First-principles data

WTaS2Te2, sheet by vdW-DF-cx -> heat of formation -0.49 eV/atom
rhombohedral La2O6ScTi [R-3, No. 148] by PBEsol (remark: doubtful: it includes the strain energy of another functional's geometry) -> heat of formation -3.40 eV/atom
Ba2SrP2O8 [R-3m] by revTPSS (remark: doubtful: it includes the strain energy of another functional's geometry) -> heat of formation -2.92 eV/atom
monoclinic ordered Al0.5Ga0.5P0.75As0.25 [Pm, No. 6] by PBE -> heat of formation -0.48 eV/atom
Sr2Hf2SiCl5 [Immm] by PBEsol -> heat of formation -1.60 eV/atom
tetragonal Cu2HfSe4Zn [I-4, No. 82] by MACE-MPA-0 (machine-learned potential) -> heat of formation -0.61 eV/atom
orthorhombic ordered Hf1.5Zr0.5N [Amm2, No. 38] by PBE -> heat of formation -1.24 eV/atom
trigonal ReS3SeSn [P3m1, No. 156] by PBE+D3(BJ) -> heat of formation -0.21 eV/atom
ordered Hf0.5Ti0.5Te3, sheet by PBEsol -> heat of formation -0.54 eV/atom
hexagonal Br3N3Ni2Sc2 [P-6m2, No. 187] by PBE -> heat of formation -0.32 eV/atom
orthorhombic O8Ti2VW [Cmm2, No. 35] by LDA (remark: doubtful) -> heat of formation -3.16 eV/atom
monoclinic AuCl4In [C2/m, No. 12] by PBE+D3(BJ) -> heat of formation -0.77 eV/atom
orthorhombic ordered MnSe0.5Te0.5 [C222, No. 21] by PBEsol -> heat of formation -0.10 eV/atom
cubic AgAsCl6CsRb [F-43m, No. 216] by MACE-MPA-0 (machine-learned potential) -> heat of formation -1.31 eV/atom
monoclinic Al2As3In2N [Pm, No. 6] by optB88-vdW (remark: doubtful: it includes the strain energy of another functional's geometry) -> heat of formation -0.33 eV/atom
cubic IrPt [Pm-3m, No. 221] by revTPSS -> heat of formation 0.41 eV/atom
monoclinic AgKSc2Se4 [P2/m, No. 10] by PBE (remark: doubtful: it includes the strain energy of another functional's geometry) -> heat of formation -1.38 eV/atom
orthorhombic ordered Sn0.25Ge0.75S [Cmmm, No. 65] by PET-OMAD-S (machine-learned potential) -> heat of formation -0.31 eV/atom
orthorhombic NbO4Ru [Cmmm, No. 65] by PBE -> heat of formation -1.84 eV/atom
monoclinic ordered Sn0.25Si0.75O2 [C2, No. 5] by WC (remark: doubtful: it includes the strain energy of another functional's geometry) -> heat of formation -2.45 eV/atom
LiMn5F12 [Cmmm] by PBE+U -> heat of formation -2.95 eV/atom
rhombohedral ordered Hf0.5Zr0.25Ti0.25O2 [R3m, No. 160] by PBEsol -> heat of formation -3.41 eV/atom
tetragonal CCrNW [I-4m2, No. 119] by PET-OMat-S (machine-learned potential) -> heat of formation -0.03 eV/atom
monoclinic Ge2Ni3PdSi2 [Pm, No. 6] by RPBE (remark: doubtful: it includes the strain energy of another functional's geometry) -> heat of formation -0.35 eV/atom
rhombohedral Cd3In2O6 [R3m, No. 160] by LAK (remark: doubtful: it includes the strain energy of another functional's geometry) -> heat of formation -1.61 eV/atom
rhombohedral AlN3Sc2 [R3, No. 146] by PET-OMat-S+D3(BJ) (machine-learned potential) -> heat of formation -1.71 eV/atom
cubic BaO3Zr [Pm-3m, No. 221], initialized in the R3m phase by PBE (remark: doubtful: it includes the strain energy of another functional's geometry) -> heat of formation -3.28 eV/atom [lab value: formation enthalpy -1779.5 kJ/mol (298 K)]
cubic perovskite BaGeO3, optimized from Pm-3m input geometry by WC -> heat of formation -2.27 eV/atom
trigonal Al3AsNSb [P3m1, No. 156] by PBEsol -> heat of formation -0.19 eV/atom
trigonal ordered Ge0.5Sn0.5VC [P3m1, No. 156] by PBEsol (remark: doubtful: it includes the strain energy of another functional's geometry) -> heat of formation 0.49 eV/atom
rhombohedral Ga2NP [R3m, No. 160] by LDA -> heat of formation -0.34 eV/atom
CoFe [P4/nmm] by PET-OMat-S (machine-learned potential) -> heat of formation 0.05 eV/atom